crystal; space group; case; functional; isomer shift against Ru metal (Ru) [mm/s]; quadrupole coupling (Ru) [mm/s]; field gradient Vzz (Ru) [×10²¹ V/m²]; field gradient's asymmetry (Ru)
V3NiRu4; I4/mmm; Ru-99 Moessbauer spectrometry; DFT-r2SCAN; 0.02; 0.22; 2.84; 0.41
Mg2NiRuSb2; Ibam; 99Ru Mössbauer spectrum; DFT-r2SCAN; -0.62; 0.23; 2.97; 0.87
Zr2RuB6; Pbam; Ru-99 Moessbauer spectrometry; DFT-r2SCAN; -0.27; -0.22; -2.86; 0.09
Mg5Ru; C2/m; Ru-99 Moessbauer spectrometry; DFT-r2SCAN; -0.52; -0.35; -4.47; 0.92